According to optB86b-vdW, tetragonal HgGaTe2 (mercury gallium telluride) in I4/mcm, No. 140 has an electronic density of states near the Fermi level (within about 0.2 eV) of 0.513 states/eV per atom.